Simulation summary

| crystal | symmetry | system | method | remark | relaxation volume [Å3] | strain derivative of the formation energy under tensile biaxial strain in the (001) plane [meV/%] | strain coefficient of the formation energy for uniaxial stress along [100], tension positive [meV/%] |
|---|---|---|---|---|---|---|---|
| theta-copper dialuminide | #140 | P on the Cu site | DFT-PBEsol | not checked against measurements | 3.7 | 27 | 9 |